Calculated properties

a-HfO2 with an OH site density of 6.7 sites/nm², reaction O-H* + WF6 → O-WF5* + HF, supercell area 1.19 nm², p_gas = 10 Pa
functional: transition-state theory on r2SCAN+rVV10
remark: not checked against measurements; one patch of a glass that a learned potential made
Ea for desorption of the gaseous product (Arrhenius, 250 °C): 0.69 eV
log10(A_des / s⁻¹) for the gaseous product at 250 °C: 16.2
lg(k_des/s⁻¹) for gaseous product desorption, T = 250 °C: 9.5

RuO4* dissociation to RuO3* + O* on CO/Ru(0001) with 7.9 CO species/nm², 1.02 nm² surface supercell
functional: r2SCAN+rVV10//rev-vdW-DF2
remark: this method puts whole depositions too far uphill; a bond is so stretched that an adsorbate may be little more than its pieces; an adsorbed state may be short-lived; it may split as it lands; a ligand has nearly left the adsorbed molecule
reaction energy relative to isolated adsorbed species, without coadsorbate interactions: -1.07 eV